Calculated properties

According to r2SCAN+rVV10, copper mercury tin oxide (Cu2HgSn2O4) (space group Cm) has an E_form of -1.23 eV/atom.

At the r2SCAN meta-GGA level, strontium nickel zinc antimonide (Sr3NiZn2Sb4) (space group Cm) shows an E_form of -0.75 eV/atom.

At the r2SCAN meta-GGA level, Sc2Au4ZnAl intermetallic (space group Pmma) shows an E_form of -0.72 eV/atom.

According to r2SCAN meta-GGA, Be4CMgN2 (space group R-3m) has an E_form of -0.85 eV/atom.

According to r2SCAN meta-GGA, C4SbZr5 (space group P6_3/mmc) has an E_form of -0.95 eV/atom.

According to r2SCAN meta-GGA, titanium ruthenium oxide (Ti2RuO6) (space group P2_1/c) has an E_form of -2.60 eV/atom.

At the r2SCAN meta-GGA level, strontium titanium indium silicide (SrTiInSi2) (space group P-1) shows an E_form of -0.55 eV/atom.

According to r2SCAN+rVV10, ErZrSbO5 (space group P21/c) has an E_form of -3.16 eV/atom.

According to r2SCAN+U, nickel cobalt scandium fluoride (NiCoScF7) (space group P2_1/c) has an E_form of -3.10 eV/atom.

At the r2SCAN+rVV10 level, silver scandium zirconium telluride (Ag3ScZrTe5) (space group P2_1/m) shows an E_form of -0.66 eV/atom.

According to r2SCAN meta-GGA, AgZn5C3 (space group P-1) has an E_form of 0.04 eV/atom.

According to r2SCAN+rVV10, SbTe2 (space group P-3m1) (no spin) has an E_form of -0.04 eV/atom.

At the r2SCAN+U level, Fe2NiO6Si (space group P-1) shows an E_form of -2.02 eV/atom.

According to HSE06 hybrid DFT, LiO6SbW (space group Pbcn) has an E_form of -1.89 eV/atom.

At the HSE06 hybrid DFT level, PtS (space group P42/mmc) shows an E_form of -0.62 eV/atom. Measurements on it find a formation enthalpy of -83.1 kJ/mol (cooperite (B17), 298 K).

At the r2SCAN meta-GGA level, calcium nickel selenide (CaNi3Se4) (space group P2_1/c) shows an E_form of -0.75 eV/atom.

At the r2SCAN+rVV10 level, GeO7Ru2 (space group C222_1) shows an E_form of -1.32 eV/atom.

According to r2SCAN meta-GGA, half-Heusler GeInLi (space group F-43m) has an E_form of -0.33 eV/atom.

According to r2SCAN meta-GGA, BeMg2N6Si3 (space group P1) has an E_form of -1.34 eV/atom.

At the r2SCAN meta-GGA level, titanium nitride (Ti4N5) (space group I4/m) shows an E_form of -1.73 eV/atom.

At the r2SCAN+rVV10 level, yttrium ruthenium antimonide (Y3RuSb6) (space group Pbcm) shows an E_form of -0.81 eV/atom.

At the r2SCAN+rVV10 level, gold scandium tin sulfide (Au2Sc2SnS4) (space group P3m1) shows an E_form of -1.21 eV/atom.

At the DFT (PBEsol) level, nickel palladium indium telluride (NiPd6InTe) (space group I4/mmm) shows an E_form of -0.30 eV/atom.

According to r2SCAN+rVV10, copper indium phosphide (Cu6InP3) (space group Pmm2) has an E_form of -0.06 eV/atom.